CuAu-I ordered In₀.₅Ga₀.₅As, Te on the As site adjacent to an In-site vacancy, In and Ga in alternate (001) planes (the real alloy is mostly random), charge -2, atom: Te with 2 Ga at 2.68 Å and 1 In at 2.81 Å, part of the defect by PBEsol ΔSCF on r²SCAN geometries (remark: such values missed their lab check, which had only other elements; one k-point can split like atoms by about 0.3 eV) → Te 3d binding energy minus that of tellurium substituting for arsenic in charge state +1 -0.91 eV
zinc-blende CdTe in F-43m, Hg on Cd's site, charge 0, atom: Te with 3 Cd at 2.84 Å and 1 Hg at 2.85 Å, 2.8 Å from the defect by r²SCAN ΔSCF (remark: such values missed their lab check, which had only other elements) → EB(Te 3d) − EB(Te 3d, perfect crystal) 0.00 eV, Te 3d BE shift due to initial-state effects, relative to the perfect lattice 0.09 eV, core-hole screening component of the tellurium 3d XPS chemical shift vs. the defect-free crystal -0.09 eV